DFT results

| crystal | system | method | remark | Bader charge of Al (ground state) [e] | Bader charge of Al (with the core hole, counting its charge) [e] |
|---|---|---|---|---|---|
| amorphous Al2O3 with 7.2 F atoms/nm² | surface Al atom (bonded to 2 F and O, and to 2 F of the adsorbate; level with the adsorbate-free surface's top heavy atom) beside reacted MoF6 (turned into F6MoO (with O from the slab, on Al)), surface concentration Γ = 0.90 nm⁻² | r2SCAN on r2SCAN+rVV10 geometries | one small patch, and a learned potential made the glass; the surface is metastable, as it has a lower form; other products may be lower | 2.53 | 3.05 |